Simulation summary

With rev-vdW-DF2, we obtain for the reaction HCHO* → CH2* + O* on Ir(111) precovered with 7.8 Cl per nm² (1.03 nm² cell) (remark: this method missed its lab check on clean surfaces' barriers; the barrier may be too high, as the path starts above the reactants' lowest state; the search may have missed a lower arrangement of the layer; a lower path, on which other bonds change too, may exist) an E_TS − E(gas-phase reactant) of 1.77 eV and a transition-state destabilization relative to the clean surface, both energies referenced to the gas (positive = less stable) of 1.87 eV.
Calculations on the reaction Ru(acac)2(CO)2* → Ru(acac)2(CO)* + CO* on Ru(0001) precovered with 4.4 C2H5 per nm² (1.59 nm² cell, acac: acetylacetonate) with optB88-vdW//rev-vdW-DF2 (remark: the same calculation in rev-vdW-DF2 missed its lab check on clean surfaces' barriers; the layer rearranges into a higher form than its reference, and a lower one may exist; the search may have missed a lower arrangement of the layer; any barrier to entering the layer is left out) yield an E_TS − E(gas-phase reactant) of -1.38 eV.